First-principles data

Crystal; Space group; Theory; Remark; ΔH_f [eV atom⁻¹]
Al3ZnZr2; R-3m, No. 166; r2SCAN+SOC; -; -0.6
RuWN; P2/m, No. 10; PET-OMAD-S (machine-learned potential); -; -0.1
WSnV2S8; Pmm2, No. 25; DFT-PBEsol; doubtful: it includes the strain energy of another functional's geometry; -0.6
SrPt3Ag2; P6/mmm; DFT-PBEsol; -; -0.4
In4SbP3; Cm; WC; doubtful: it includes the strain energy of another functional's geometry; -0.1
RuTi3; P4/mmm, No. 123; RPA@r2SCAN; -; -0.3
Heusler HfPd2Al; Fm-3m; LAK; -; -0.7
Al3NP2; C222, No. 21; DFT-r2SCAN; -; -0.8
PtHfGe2; P4/nmm, No. 129; DFT-r2SCAN; -; -0.6
Zn2AgCuRb2Se4; C2/m, No. 12; DFT-PBEsol; -; -0.7
HRhO2; Pmn2_1, No. 31; RPA@r2SCAN; -; -0.9
Ti2InZn; P4/mmm; DFT-HSE06; doubtful: it includes the strain energy of another functional's geometry; -0.2